Calculated properties

According to PBEsol ΔSCF on r2SCAN+rVV10 geometries, an F atom (in F5Mo; bonded to Mo) of the adsorbed product of the step MoF6 → MoF5* + F* on clean (111) surface of copper (coverage 1.14 × 10¹⁴ cm⁻²) (remark: not checked against measurements; may be in another magnetic state; the product may have lower forms) has a core-level F 1s binding-energy shift (relative to F bonded to Mo in gaseous MoF6, after adding the adsorbate-free surface's work function) of -4.67 eV.
According to RPBE//rev-vdW-DF2, the reaction Ru(chd)(CO)3* → Ru(cyclo[CH2CHCHCHCHCH])(CO)3* + H* on Ru(10-15) precovered with 5.9 O per nm² (1.69 nm² cell, chd: 1,3-cyclohexadiene) (remark: a ligand is bound by another atom than usual; the layer rearranges into a higher form than its reference, and a lower one may exist; an adsorbed state may be short-lived; the search may have missed a lower arrangement of the layer; the reactant is unbound in this method, so this means little) has an activation barrier from the adsorbed reactant of 1.45 eV.